Task: estimate the transition-state theory on r²SCAN+rVV10 result for the reaction F* + Hf(NEtMe)4 → NEtMe* + HfF(NEtMe)3 (Hf(NEtMe)4 = tetrakis(ethylmethylamido)hafnium) on a-HfO₂ (F coverage: 6.7 nm⁻²) (supercell area 1.19 nm², p_gas = 10 Pa) (remark: this method missed its lab check on sticking probabilities; a higher saddle may lie on the way; crowded by its periodic images; one patch of a glass that a learned potential made; the slab has a lower form).
Answer: Arrhenius activation energy of the surface reaction starting from the adsorbed state at 250 °C 0.57 eV, log10 A (s⁻¹), reaction from the adsorbed state, 250 °C 11.2, decadic logarithm of the rate coefficient in s⁻¹ for reaction out of the adsorbed state at 250 °C 5.8, log10 of the rate constant of the reverse reaction in s⁻¹ at 250 °C 8.9 and log10(forward TOF / s⁻¹) at 250 °C, without the back reaction 4.0

Task: estimate the transition-state theory on optB88-vdW//r²SCAN+rVV10 result for the reaction Hf(OiPr)4 → C12H27HfO4* + H* (by C-H scission; Hf(OiPr)4 = tetraisopropoxohafnium) on bare Cu(111) (1.48 nm² cell, gas at 10 Pa) (remark: r2SCAN+rVV10 missed its lab check on sticking probabilities).
Answer: Arrhenius activation energy of the surface reaction starting from the adsorbed state at 250 °C 0.86 eV, decadic logarithm of the rate coefficient in s⁻¹ for reaction out of the adsorbed state at 250 °C 4.1, log10 of the rate constant of the reverse reaction in s⁻¹ at 250 °C 10.0 and log10 of the probability of reaction per gas-surface collision at 250 °C -0.1